Simulation summary

compound & symmetry & system & theory & remark & result \\
\hline
CuPdCo$_{2}$O & P4/mmm, no. 123 & - & RPA@PBEsol & doubtful: it includes the strain energy of another functional's geometry & mixing energy relative to Pd$_{3}$CuO and Co$_{3}$CuO in the Pm-3m structure -9.729 meV/atom \\
Rb$_{2}$TeO$_{2}$F$_{4}$ & I4/m, no. 87 & substitutional Ba on the Rb site (Ba$_{Rb}$), 1 of 8 replaced & DFT (PBEsol) & - & calculated largest gap near E$_{F}$ 2.988 eV; calculated E$_{gap}$ (HOMO-LUMO) 0.000 eV \\
SnV$_{7}$(100) surface & I4/mmm, no. 139 & 6.4 Å thick layer & HSE06 hybrid DFT & - & calculated band gap 0.00 eV \\
DyH2 & Fm-3m & - & TM & - & net spin moment 1.60 μB per atom \\
Mn$_{3}$P(001) surface & Cmcm, no. 63 & 8.6 Å thick layer & DFT-LDA & not the ground state; doubtful & electronic density of states near the Fermi level (within about 0.2 eV) 1.092 states/eV per atom; spin polarization near the Fermi level -12.61 %; highest spin magnetic moment among all atomic sites 3.485 Bohr magnetons \\
NaGeP & P3m1, no. 156 & neutral Ge monovacancy (V$_{Ge}$), 72-atom cell, μ$_{i}$ = μ$_{i}$(pure element) & AM05 & doubtful: it includes the strain energy of another functional's geometry & energy of formation 2.48 eV \\
arsenopyrite-type iridium dinitride & - & substitutional Ag on the Ir site (Ag$_{Ir}$), 1 of 16 replaced & HSE06 hybrid DFT & doubtful: it includes the strain energy of another functional's geometry & substitution energy 4.29 eV \\
Al$_{2}$Nb$_{2}$Ti$_{3}$C$_{3}$ & R-3m, no. 166 & neutral Nb monovacancy (V$_{Nb}$), supercell size: 40 atoms & DFT (PBEsol) & - & electronic density of states near the Fermi level (within about 0.4 eV) 0.414 states/eV per atom \\
Al$_{2}$MgSrSi$_{2}$ & P-3m1, no. 164 & - & HSE06 hybrid DFT & - & electronic density of states near the Fermi level (within about 0.4 eV) 0.241 states/eV per atom \\
Bi$_{3}$Sr$_{5}$ & P6$_{3}$/mcm, no. 193 & substitutional Ca on the Sr site (Ca$_{Sr}$) (3-fold site), 1 of 20 replaced & DFT (PBEsol) & - & substitution energy 0.12 eV \\
W$_{2}$TaS$_{6}$ & Cm, no. 8 & neutral S monovacancy (V$_{S}$) (site 2 of 6), supercell size: 27 atoms & HSE06+D3(BJ) & - & electronic density of states near the Fermi level (within about 0.4 eV) 0.205 states/eV per atom \\
MoYN$_{3}$(010) surface & P2$_{1}$/m, no. 11 & 3.6 Å thick layer & TASK & - & valence band maximum below the vacuum level 4.18 eV \\
SnZn$_{2}$Au$_{8}$ & C2/m, no. 12 & - & r2SCAN meta-GGA & - & cell length a 14.87 Å; b-axis length 4.013 Å; cell length c 6.727 Å; theoretical density 15.65 g/cc; nearest-neighbor distance averaged over all atoms 2.704 Å; cell angle beta (conventional cell) 105.3 ° \\
Nb2S & C2/m & (100) surface, 6.8 Å film & HSE06 hybrid DFT & - & electronic density of states near the Fermi level (within about 0.2 eV) 0.437 states/eV per atom \\
strontium tellurate (SrTeO$_{4}$) & C2/c, no. 15 & - & HSE06 hybrid DFT & - & calculated band gap 3.15 eV \\
stannite ZnCu$_{2}$GeTe$_{4}$ & - & substitutional Co on the Zn site (Co$_{Zn}$), 1 of 4 replaced & HSE06 hybrid DFT & doubtful: it includes the strain energy of another functional's geometry & substitution energy 0.27 eV \\
Y2Pd6Sb3 & P-62m & (10-10) surface, 6.6 Å film & DFT (PBEsol) & - & work function 4.11 eV \\
CaInClBr2 & Cmcm & (100) surface, 8.5 Å film & SOGGA & doubtful: it includes the strain energy of another functional's geometry & E$_{surf}$ 0.28 J/m² \\
InIr$_{4}$Se$_{8}$ & F-43m, no. 216 & - & PET-MAD-S 1.6 (machine-learned potential) & - & lowest optical phonon frequency at Γ (imaginary shown as negative) 70.92 cm^-1 \\
Ta3Ti2VC6 & P-1 & Hf substituting for Ta (site 2 of 2), 1 in 6 & mBEEF & doubtful: it includes the strain energy of another functional's geometry & substitution energy -0.69 eV \\
Pt$_{2}$Nb$_{3}$Ti$_{3}$ & R32, no. 155 & - & DFT-LDA & doubtful: it includes the strain energy of another functional's geometry & ΔH$_{f}$ -0.58 eV per atom \\
ZnCd$_{4}$Se$_{2}$Te$_{3}$ & Imm2, no. 44 & - & r2SCAN meta-GGA & - & cell length a 4.455 Å; b-axis length 4.456 Å; cell length c 31.47 Å \\
Mn3C2 & R-3c & (0001) surface, 8.8 Å film & MS0 & - & work function 4.84 eV \\
Ga$_{2}$Zn$_{2}$LaCa$_{2}$ & R-3m, no. 166 & - & HSE06 hybrid DFT & - & electronic density of states near the Fermi level (within about 0.4 eV) 0.395 states/eV per atom \\
Hf2Co3Si4 & P21/c & (001) surface, 9.6 Å film & r²SCAN-L & doubtful: it includes the strain energy of another functional's geometry & E$_{surf}$ 2.20 J/m² \\
SbSe$_{2}$ & - & substitutional Sn on the Sb site (Sn$_{Sb}$) in a sheet, 1 of 12 replaced & TASK & - & work function 5.33 eV \\
Zr2Pt4S6AsSe5 & Cm & far pair & HSE06+D3(BJ) & - & electronic density of states near the Fermi level (within about 0.4 eV) 0.161 states/eV per atom \\
AlGa$_{3}$Ir$_{4}$ & P4/mmm, no. 123 & neutral He interstitial (He$_{i}$), 32-atom cell, μ$_{i}$ = μ$_{i}$(pure element) & MS-PBEl & doubtful: it includes the strain energy of another functional's geometry & energy of formation 5.20 eV \\
Zn$_{4}$SeTe$_{3}$ & Cm, no. 8 & - & BEEF-vdW & - & electron band mass 0.08 m_e \\
Zn$_{2}$CuTa & P4mm, no. 99 & - & PET-OMat-S (machine-learned potential) & - & B$_{0}$ 120 GPa \\
NiRhY$_{3}$(110) surface & P2$_{1}$/m, no. 11 & 13.7 Å thick layer & GAM & - & work function 2.83 eV \\
Al$_{5}$Ni$_{4}$Nb(110) surface & P4/mmm, no. 123 & 8.1 Å thick layer & r²SCAN+rVV10 & - & electronic density of states near the Fermi level (within about 0.2 eV) 0.567 states/eV per atom \\